DFT results

PBE predicts that Ti₄GeC₃ (P-43m, cubic) (remark: doubtful: it includes the strain energy of another functional's geometry) has an enthalpy of formation of 0.02 eV per atom.